formula  system  functional  remark  reaction enthalpy ΔH at T = 298 K [eV]
reaction 6 Zn(C2H5)2(g) + 2 MoOF4(g) → Mo(s) + MoO2F2(g) + 6 Zn(C2H5)F(g) + 3 C2H4(g) + 3 C2H6(g)  -  ωB97M-V with measured sublimation enthalpies  this method missed its lab check  -2.51
reaction Ru(acac)2(CO)2(g) + 6 Zn(C2H5)2(g) → Ru(s) + 6 Zn(g) + 15 C2H4(g) + 6 CO(g) + 7 H2(g)  acac: acetylacetonate  CCSD(T) with measured sublimation enthalpies  -  18.81
reaction Ir(MeCp)(cod)(g) + 37/2 H2(g) → Ir(s) + 14 CH4(g)  cod: 1,5-cyclooctadiene  ωB97M(2) with measured sublimation enthalpies  the same calculation in ωB97M-V missed its lab check  -12.47
the reaction Rh(CH2CHCH2)(CO)2(g) → Rh(s) + 1/2 CH3CHCH2(g) + 1/2 CH2CCH2(g) + 2 CO(g)  -  ωB97M(2) with measured sublimation enthalpies  the same calculation in ωB97M-V missed its lab check  1.08